First-principles data

Calculations on alpha-Sn (-1% biaxial strain parallel to (001)) with GGA-PBE yield a D(E) averaged from about 0.2 eV below to about 0.2 eV above E_F of 0.057 states/eV per atom, a strain energy of 1.395 meV per atom and a mean biaxial stress (tension positive) of -0.611 GPa.
With GGA-PBEsol, we obtain for tetragonal Al3Nb (space group No. 139) (keeping the CuAl3 lattice) (remark: doubtful) a D(E) averaged from about 0.2 eV below to about 0.2 eV above E_F of 0.136 states/eV per atom.
Calculations on tetragonal LaC2 (-1.2% biaxial strain parallel to (001)) with r²SCAN yield a D(E) averaged from about 0.2 eV below to about 0.2 eV above E_F of 0.325 states/eV per atom, an average v_F of 7.564 10⁵ m/s, a ħω_p (directional average) of 5.795 eV, a ħω_p,ab of 5.377 eV, a Drude ħω_p (c-axis component) of 6.553 eV and a mean ρ_0 × λ over crystal directions of 12.54 10⁻¹⁶ Ω m².
Calculations on TiRhAl2 (space group P-6m2) (on the lattice of TiAgAl2) with WC yield a D(E) averaged from about 0.2 eV below to about 0.2 eV above E_F of 0.870 states/eV per atom and an average v_F of 3.010 10⁵ m/s.